Computed values

MnVSe4 in P2/m was studied in r2SCAN+rVV10, where its cell volume per atom equals 20.8 A^3/atom.
Within r2SCAN meta-GGA, lead magnesium niobate in Cm is found to have a cell volume per atom of 13.5 A^3/atom.